Computed values

Formula & Symmetry & Functional & Result \\
\hline
monoclinic K$_{3}$Tl$_{2}$InO$_{6}$ & C2/m & DFT-PBEsol & Debye temperature from elastic constants 325.9 K \\
cubic AuCu$_{4}$Ag & F-43m & PET-OMat-S (machine-learned potential) & shear modulus (VRH average) 38.83 GPa; isotropic Young's modulus in the Voigt–Reuss–Hill (VRH) scheme 105.5 GPa; C11 162.4 GPa; C12 104.8 GPa; C44 47.42 GPa; Poisson's ratio (Voigt–Reuss–Hill average) 0.358 \\
hexagonal Mg$_{3}$PtZn$_{3}$Ge$_{2}$ & P-62m & r2SCAN+rVV10 & V/N 17.0 Å3/atom \\
orthorhombic VCrB & Ima2 & PET-OMat-S (machine-learned potential) & V/N 10.0 Å3/atom \\